[rigid-ion Morse (force field)] Mg2Zn3O5 (I-4m2), -3% biaxial strain in the (001) plane: average volume per atom = 12 A^3/atom
[r²SCAN+SOC] AsBiLa₃Sb (C2/c), external pressure of 0.5 GPa: average volume per atom = 34 A^3/atom
[r2SCAN] intermetallic BaCuGaSn₂ (I4mm): average volume per atom = 25 A^3/atom
[SevenNet-l3i5+D3(BJ) (machine-learned potential)] CaSb2S4 (R-3m): average volume per atom = 23 A^3/atom
[rev-vdW-DF2] zinc cadmium telluride (ZnCd₃Te₄) (R3m): average volume per atom = 34 A^3/atom
[PBEsol] Cs5K3S2Se2 (Cm): average volume per atom = 42 A^3/atom
[r2SCAN] intermetallic Co₂Fe₃ (C2/m), (001) biaxial strain, ε = -1.2%: average volume per atom = 11 A^3/atom
[r2SCAN] PbHg2ZnTe2S2 (Pmm2): average volume per atom = 31 A^3/atom